DFT results

We ran r²SCAN on Mg5ZrZn6 [Cmmm] and found that its real permittivity ε′ at 633 nm is -13 and its imaginary dielectric function ε2(633 nm) is 25. When InSnTe3 [C2/m] is calculated with r2SCAN+rVV10, the real permittivity ε′ at 633 nm is 12 and the imaginary dielectric function ε2(633 nm) is 15. When AcC2 [I4/mmm] is calculated with r²SCAN, the real permittivity ε′ at 633 nm is -5.2 and the imaginary dielectric function ε2(633 nm) is 0.92. We ran r²SCAN on Ta2Cr3Co [R-3m] and found that its real permittivity ε′ at 633 nm is 2.3 and its imaginary dielectric function ε2(633 nm) is 40. When Zr3Ir2Zn [Pmma] is calculated with r²SCAN, the real permittivity ε′ at 633 nm is 1.7 and the imaginary dielectric function ε2(633 nm) is 27. We ran r2SCAN+rVV10 on TaSiSe [P4/nmm] and found that its real permittivity ε′ at 633 nm is 7.8 and its imaginary dielectric function ε2(633 nm) is 11. When FeCoNiAl [F-43m] is calculated with r²SCAN, the real permittivity ε′ at 633 nm is -1.8 and the imaginary dielectric function ε2(633 nm) is 20. We ran r²SCAN on Tb2NiAs2 [P6_3/mmc] and found that its real permittivity ε′ at 633 nm is 8.0 and its imaginary dielectric function ε2(633 nm) is 10. When BaGa2Al2 [P4/nmm] is calculated with r²SCAN, the real permittivity ε′ at 633 nm is 7.4 and the imaginary dielectric function ε2(633 nm) is 28. When ZrPdAuAl [P63mc] is calculated with r²SCAN, the real permittivity ε′ at 633 nm is 13 and the imaginary dielectric function ε2(633 nm) is 13. We ran r²SCAN on Ca6In5 [Immm] and found that its real permittivity ε′ at 633 nm is -4.4 and its imaginary dielectric function ε2(633 nm) is 9.5. We ran r²SCAN on Ag7Zn4Al [C2/m] and found that its real permittivity ε′ at 633 nm is -13 and its imaginary dielectric function ε2(633 nm) is 9.9. When Mg3Cu4Al2 [C2/m] is calculated with r²SCAN, the real permittivity ε′ at 633 nm is -15 and the imaginary dielectric function ε2(633 nm) is 26. We ran r²SCAN on Tb2InGe2 [P4/mbm] and found that its real permittivity ε′ at 633 nm is 0.85 and its imaginary dielectric function ε2(633 nm) is 28. When CaPdCuAl [R3m] is calculated with r²SCAN, the real permittivity ε′ at 633 nm is -8.0 and the imaginary dielectric function ε2(633 nm) is 3.7. We ran r²SCAN on Sc2Ni2In [Cmmm] and found that its real permittivity ε′ at 633 nm is -0.74 and its imaginary dielectric function ε2(633 nm) is 14.